DFT results

Within DFT (PBE), a sheet of GaSe is found to have a minimum optical phonon frequency ω_min at the Γ point (imaginary modes negative) of 52.31 cm^-1.
Within rVV10, ZrPtS4 (C2/m) (-0.8% uniaxial strain along [001]) is found to have a minimum optical phonon frequency ω_min at the Γ point (imaginary modes negative) of -110.5 cm^-1.